Computed values

Compound & Space group & Case & Theory & Result \\
\hline
Si$_8$C$_7$Ge & Pm & - & DFT-PBEsol & density of states within about 0.4 eV of the Fermi energy 0.091 states/eV per atom \\
LaB$_{12}$Pb & P4/mmm & (001) biaxial strain, ε = -1% & DFT-PBEsol & density of states within about 0.4 eV of the Fermi energy 0.091 states/eV per atom; ΔE vs. the undeformed cell 3.189 meV/atom; average in-plane stress (σ$_{xx}$ + σ$_{yy}$)/2 (tensile > 0) -4.887 GPa \\